Task: estimate the mBEEF result for a thin (110)-oriented layer of Zn4Ca5Ge (approximately 10 Å thick, indexed in the unit cell of the ordered structure).
Answer: computed band gap 0.00 eV